Computed values

compound	space group	functional	computed smallest direct gap [eV]
NaBeSb	P4/nmm	r2SCANh	1.129